Within r2SCAN, Ag2ZrSeS2 in C2/m, no. 12 is found to have an effective electron mass in the b direction of 0.92 m_0, a me* at 9° from [101] of 2.2 m_0 and a conduction-band effective mass at 29° from the c axis of 8.7 m_0.
LaHfCo6B4 in Pmmm was studied in r2SCAN, where its Vzz(La) equals 47.0 ×10²¹ V/m², its EFG asymmetry (La) equals 0.04, its unsigned quadrupole coupling constant (QCC) of La equals 234 MHz, its La NQR frequency ν_NQR (highest line) equals 50.2 MHz, its Vzz(Hf) equals -4.00 ×10²¹ V/m² and its EFG asymmetry (Hf) equals 0.28.
Within r²SCAN+rVV10, Hg2TcCl8 in C2/m is found to have a largest on-site spin moment (sphere-integrated) of 2.01 μ_B.
Within r2SCAN, Au6Zn2In in C2/m is found to have a per-atom electron population of the occupied Au(5d) states of 9.7, a gold 5d band centre (filled states only, Fermi level at zero) of -4.71 eV, a per-atom electron population of the occupied Zn(3d) states of 10, a zinc 3d band centre (filled states only, Fermi level at zero) of -7.68 eV, a per-atom electron population of the occupied In(5s) states of 1.4 and an indium 5s band centre (filled states only, Fermi level at zero) of -5.97 eV.
K3Tb3PaS8 in R-3m, no. 166 was studied in r²SCAN+rVV10, where its density of states effective mass for electrons equals 0.50 m_0, its NC (300 K) equals 9e+18 cm⁻³, its gap to the next-higher conduction band in the same spin channel equals 0.14 eV, its exchange splitting between the conduction band minima of the two spin channels equals 0.09 eV, its density of states effective mass of holes equals 10 m_0 and its effective DOS Nv (T = 300 K) equals 8e+20 cm⁻³.
Within r²SCAN+rVV10, C4H8B8N2 in C2/c is found to have an effective mass of holes at 6° to the a-axis of 1.1 m_0, a hole mass along the b-axis of 2.7 m_0 and a hole effective mass at 6° from the normal to the ab plane of 12 m_0.
Within r²SCAN shifted to the HSE06 gap, NaRuO4 in I4_1/a, no. 88 is found to have a long-wavelength refractive index of 2.29, an electronic contribution to the dielectric constant of 5.24, a refractive index n (λ = 589 nm) of 2.52, a Δn (long-wavelength limit) of 0.037, a birefringence (λ = 589 nm) of 0.594 and an E_onset (direct absorption, α = 1/μm) of 1.80 eV.
HfZrZn2 in P4/mmm was studied in r2SCAN, where its DOS at the Fermi level equals 0.18 per eV per atom.